* the asymmetric 37° grain boundary (-1 -1 2 1)/(-1 1 0 0) in hcp Ru: DFT (PBEsol) (remark: not checked against measurements) grain boundary energy 2.43 J/m2
* CaF₂ [Fm3̄m], Ge on the Ca site: r2SCAN with HSE06 band edges (remark: a charge may not be stable) zero-phonon transition energy for hole capture by the q = -1 defect 7.99 eV, Franck-Condon shift d_FC for capture of a hole by a center of charge -1 2.54 eV, average phonon energy for hole capture in charge state -1 33 meV, lower bound on the Huang–Rhys factor S for hole capture in charge state -1 77.9, classical barrier for nonradiative hole capture in charge state -1 2.93 eV, emission bandwidth at 300 K for hole capture by a center of charge -1 0.91 eV
* non-crystalline HfO₂ layer over a non-crystalline In₃GaZn₂O₈ underlayer, Hf atom (bonded to 6 O at 2.00 to 2.23 Å; 0.1 Å into the amorphous HfO2 from the interface) in a stack: r2SCAN ΔSCF on HSE06 geometries (remark: atoms' shifts narrowly missed their lab check; one small model of the interface; the frozen core made Hf's shifts 21% too large in test molecules) Hf 4f core-level shift with respect to the mean binding energy in the a-HfO₂ interior -0.15 eV
* cyclo[CH₂CH₂CH₂CH₂CH₂CH₂CH₂CH]* → cyclo[CH₂CH₂CH₂CH₂CH₂CH₂CHCH]* + H* on Ir(211): harmonic transition-state theory on r2SCAN+rVV10//rev-vdW-DF2 (remark: the same calculation in rev-vdW-DF2 missed its lab check on barriers) log10 of the forward rate constant in s⁻¹ at 200 °C 10.2, log10 of the forward rate constant in s⁻¹ at 300 °C 10.8, log10 of the forward rate constant in s⁻¹ at 400 °C 11.2, common logarithm of the rate constant of the back reaction in s⁻¹ per site, at 300 °C and unit coverages 1.6